{"compound": "CdH2O2", "space_group": "P-3m1", "system": "neutral H vacancy, 30-atom cell, from the pure elements", "method": "r2SCAN+rVV10", "energy of formation [eV]": 2.95}
{"compound": "cubic indium(II) telluride", "space_group": "Fm-3m", "method": "DFT (PBEsol)", "average DOS within approximately ±0.4 eV of the Fermi level [states/eV per atom]": 0.424}
{"compound": "hexagonal europium digermanide", "space_group": "P6/mmm", "method": "DFT (PBE)", "remark": "doubtful", "average DOS within approximately ±0.2 eV of the Fermi level [states/eV per atom]": 0.894, "spin polarization near the Fermi level [%]": 56.33}
{"compound": "LaYAl2O6", "space_group": "P4/mmm", "method": "MACE-MPA-0+D3(BJ) (machine-learned potential)", "V/N [Å3/atom]": 10.5}
{"compound": "Mo3ReS8", "space_group": "Pm", "system": "sheet, 1 layer", "method": "PBE+D3(BJ)", "formation enthalpy [eV atom⁻¹]": -0.75}
{"compound": "monoclinic molybdenum sulfoselenide", "space_group": "C2/m", "method": "PBE+D3(BJ)", "formation enthalpy [eV atom⁻¹]": -0.85}
{"compound": "orthorhombic Hf₂TiSnO₈", "space_group": "Immm", "method": "DFT (PBE)", "mh* (harmonic average over directions) [m0]": 1.872}
{"compound": "LiTi3S6", "space_group": "P-3m1", "system": "neutral S vacancy (site 3 of 3), 40-atom cell, from the pure elements", "method": "PET-OMAD-S (machine-learned potential)", "remark": "doubtful: it includes the strain energy of another functional's geometry", "energy of formation [eV]": 3.40}